Fe2Co2NiAl (space group P-3m1)
functional: r2SCAN meta-GGA
ρ_calc: 7.53 g/cm3
energy relative to the most stable decomposition products: 75 meV atom⁻¹
cohesive energy (E_coh): 4.80 eV atom⁻¹
N(E_F): 0.79 per eV per atom

Bi4Te3S3 (space group R3m)
functional: r2SCAN's bands fitted to HSE06's (with spin-orbit coupling)
HSE06+SOC band gap of the bands used: 0.10 eV

AgCuCdSiTe4 (space group I-4)
functional: HSE06 hybrid DFT
calculated lowest direct bandgap: 1.17 eV

trifluorosulfonium tetrafluoroborate (space group P63mc), (21-30)-oriented surface
functional: r2SCAN+rVV10
E_surf: 0.1 J/m²

langbeinite-type Rb2Ni2(SO4)3, temperature: 300
functional: r2SCAN+U
remark: without scattering by spins
maximum directional κ_L at 300 K from the r2SCAN+U phonon Boltzmann transport equation: 1.26 W/m-K
κ_l,avg (300 K, isotopically pure, BTE, r²SCAN+U): 1.27 W/m-K
r2SCAN+U phonon thermal conductivity in the a direction at 300 K from Boltzmann transport theory: 1.26 W/m-K
b-axis κ_L at 300 K from the phonon BTE with r2SCAN+U: 1.26 W/m-K
phonon thermal conductivity in the c direction at 300 K from the BTE with r2SCAN+U force constants: 1.26 W/m-K

Ag2CdGeS4 (space group I-42m), (105)-oriented surface
functional: r2SCAN meta-GGA
E_surf: 0.4 J/m²

Ti3BeB5 (space group R32), spin-orbit: if heavy
functional: phonons alone in r2SCAN, at 300 K
phonon contribution to the electrical resistivity at 300 K: 6.77 μΩ-cm
electron λ_mfp (300 K, r2SCAN, any SOC correction applied): 18.8 nm

MgCdZn2Te4 (space group R3m)
functional: r2SCAN+rVV10
volume per atom: 31 Å^3/atom

BiSn4PTe4 (space group I4/m), (112)-oriented surface
functional: r2SCAN meta-GGA
E_surf: 0.2 J/m²

CoSbSe (space group P213)
functional: HSE06 hybrid DFT
calculated lowest direct bandgap: 1.35 eV

Ba6SrNi2O9 (space group I4mm)
functional: r2SCAN+U, with PBEsol+U's ε∞
ε(0): 38

Sc2WO6 (space group P42/mnm), (100) surface
functional: r2SCAN meta-GGA
E_surf: 1.1 J/m²

Zn2Pt2SnO8 (space group P43212)
functional: r2SCAN meta-GGA
shear modulus: 47 GPa
elastic modulus: 127 GPa

Gd2MnN2 (space group I4/mmm), double counting: following, bands: r2scan, kelvin: 600
functional: r2SCAN+DMFT at 600 K
relative change in resistivity for a tenfold reduction in the assumed scattering rate: 38 %
paramagnetic PF (DMFT, 600 K): 1.8 μW/(cm K²)
paramagnetic DMFT electronic thermal conductivity at 600 K: 8.7 W/m-K

Sc3Ti4N8 (space group R-3m), double counting: following, bands: r2scan, kelvin: 600, wavelength: 5000
functional: r2SCAN+DMFT at 600 K with no U on the anions, paramagnetic, from the conductivity under 0.5 eV
effective plasma frequency ω_p from the DMFT optical spectral weight below 0.5 eV: 3.47 eV

Hg9Al2Ge4F24 (space group P-3)
functional: r2SCAN+D4
yellowness (b*): 4
lowest of the three principal plasma energies: 0.01 eV
intermediate principal plasma energy normalized to the largest: 1
solar absorptivity of a planar surface: 37 %
Q_LSP (−ε′/ε″) at 633 nm: 5.02
reflectance at 633 nm: 63 %